Computed values

When NaF(100) (Fm-3m) on a RbCaF$_3$(100) (Pm-3m) substrate is calculated with r²SCAN+rVV10, the work of separation W$_{sep}$ is 0.805 J m-2, the shortest interfacial contact distance is 2.31 Å and the interface dipole is 0.512 eV.